{"formula": "amorphous SiO2 with 4.1 OH/nm²", "case": "reaction [CHO2]* + HfCl4 → Cl* + [CHO2]HfCl3 at a full inhibitor layer of HCOOH (bound by HCOOH + OH* → CHO2* + H2O; 4.1 per nm²), less one molecule per cell,, 1.45 nm² supercell", "xc": "r²SCAN+rVV10", "remark": "not checked against measurements; one patch of a glass that a learned potential made; the slab has a lower form", "reaction energy (from the separated reactants to the adsorbed products) [eV]": -1.01, "reaction energy (from the separated reactants to the separated products) [eV]": 0.17}
{"formula": "phosphosilicate glass with one P to eight Si (modelled as Si32P4O74)", "case": "reaction Si-O + H2 → Si-H + H-O of one molecule with one Si-O bond, at one 1.62 Å bond picked as typical, with the attacked Si bonded to 4 O, and the leaving O to 2 Si at an angle of 137° to the bond", "xc": "r²SCAN on r²SCAN+rVV10 geometries", "remark": "the same calculation in r2SCAN+rVV10 missed its lab check on reaction energies; the glass is a bond-switching model", "reaction energy (from the free gas and the empty glass, negative if favourable) [eV]": 1.18}
{"formula": "reaction Mo((CH3)3CN)Cl* → Mo((CH3)3CN)* + Cl* on Mo(110)", "xc": "r²SCAN+rVV10//rev-vdW-DF2", "remark": "this method puts whole depositions too far uphill; a bond is so stretched that an adsorbate may be little more than its pieces; a ligand is bound by another atom than usual", "reaction energy (each species adsorbed separately) [eV]": -0.26}
{"formula": "cyclo[C(CH2CH3)(SiI2)CHCHCHCH]* dissociation to (EtCp)* and SiI2* over Si-terminated IrSi(011) (indexed with b < a < c)", "xc": "optB88-vdW//rev-vdW-DF2", "remark": "not checked against measurements", "reaction energy (each species adsorbed separately) [eV]": 0.06}
{"formula": "Ru(0001) with 4.0 F per nm² on its terrace", "case": "etch step *RuOF2 + *F → RuOF3(g) (the Ru is an adatom, and takes F from the terrace), 1.01 nm² cell", "xc": "RPBE//r²SCAN+rVV10", "remark": "not checked against measurements; other bonds change too; the open-shell product is less sure", "reaction energy (to the separated products) [eV]": 2.92, "desorption energy of the gaseous product [eV]": 2.83, "desorption energy of the gaseous product (from its lowest adsorbed form found) [eV]": 2.52}
{"formula": "otherwise H-covered Si(001)-2×1", "case": "reaction Cl* + H* → HCl(g) (recombinative desorption) at neighbouring atoms of two dimers in one row (Si-Cl and Ge-H), 2.36 nm² cell", "xc": "rev-vdW-DF2//r²SCAN+rVV10", "remark": "not checked against measurements", "reaction energy (to the separated products) [eV]": 2.74, "reaction energy (to the adsorbed products, before desorption) [eV]": 2.33, "desorption energy of the gaseous product [eV]": 0.41}
{"formula": "CH2CH(CH2)O* + O* -> CH2CH(CH)O* + OH* on Ir (211)", "xc": "RPBE//rev-vdW-DF2", "remark": "not checked against measurements", "reaction energy (each species adsorbed separately) [eV]": 0.36}
{"formula": "β-Si3N4(0001) with 6.0 OH and 6.0 NH per nm²", "case": "reaction O-H* + Hf(NO3)4 → O-Hf(NO3)3* + HNO3, 1.50 nm² cell", "xc": "rev-vdW-DF2//r²SCAN+rVV10", "remark": "not checked against measurements; the slab has a lower form", "reaction energy (from the separated reactants to the adsorbed products) [eV]": -0.45, "reaction energy (from the separated reactants to the separated products) [eV]": 0.09, "reaction energy (from the separated reactants to the separated products, with the surface annealed) [eV]": -0.04, "desorption energy of the gaseous product [eV]": 0.54}
{"formula": "breakdown of CC(CF3)O already adsorbed on rhodium (211) into CF3CO* and adsorbed C", "xc": "rev-vdW-DF2", "remark": "not checked against measurements", "reaction energy (each species adsorbed separately) [eV]": -0.10}
{"formula": "amorphous Al2O3 with 7.2 OH/nm²", "case": "reaction BuCCH → C6H9* + H* (by C-H scission; BuCCH = 1-hexyne), 1.11 nm² supercell", "xc": "rev-vdW-DF2//r²SCAN+rVV10", "remark": "not checked against measurements; one patch of a glass that a learned potential made; the slab has a lower form", "reaction energy (from the separated reactants to the adsorbed products) [eV]": -0.17}
{"formula": "the reaction CH3* → CH2* + H* on N-terminated ε-TaN(10-11)", "xc": "optB88-vdW//rev-vdW-DF2", "remark": "not checked against measurements", "reaction energy (each species adsorbed separately) [eV]": -0.59}
{"formula": "the reaction PF3* → PF2* + F* on Ni-terminated δ-Ni2Si(100) (axes b < a < c)", "xc": "rev-vdW-DF2", "remark": "not checked against measurements", "reaction energy (each species adsorbed separately) [eV]": -0.07}
{"formula": "*HCOOH → *COOH + *H over Ni(111)", "xc": "rev-vdW-DF2", "remark": "not checked against measurements", "reaction energy (each species adsorbed separately) [eV]": -0.40}
{"formula": "I atom transfer from adsorbed SiHI to the Si-terminated TaSi2(10-12) surface, leaving SiH*", "xc": "RPBE//rev-vdW-DF2", "remark": "not checked against measurements; the surface itself rearranges", "reaction energy (each species adsorbed separately) [eV]": -0.34}
{"formula": "bare TiN(100)", "case": "reaction C4H12NSi* + H2O → C4H13NOSi + H* at a full inhibitor layer of bis(dimethylamino)dimethylsilane (bound by SiMe2(NMe2)2 → SiC4H12N* + C2H6N*; 1.1 per nm²), 1.78 nm² cell", "xc": "r²SCAN+rVV10", "remark": "this method missed its lab check on layers' densities and losses", "reaction energy (from the separated reactants to the separated products) [eV]": 1.08}
{"formula": "the reaction NH3* + O* → NH2* + OH* on W(110)", "xc": "optB88-vdW//rev-vdW-DF2", "remark": "not checked against measurements", "reaction energy (each species adsorbed separately) [eV]": 0.43}